Crystal; Space group; Case; Functional; Remark; Result
AlTi2N; No. 194; Fe replacing Ti; RPBE on r2SCAN geometries; not checked against measurements; defect formation energy of dissolved Fe, chemical potentials fixed by bulk Fe and bulk Ti 2.27 eV
platinum dialuminide; No. 225; Mo replacing Al; PBEsol on r2SCAN geometries; not checked against measurements; defect formation energy of dissolved Mo, chemical potentials fixed by bulk Mo and bulk Al 2.39 eV